{"compound": "CuSe2", "space_group": "Pnnm", "system": "(100) surface, 7.6 Å film", "method": "PET-OMat-S (machine-learned potential)", "E_surf [J/m2]": 0.41}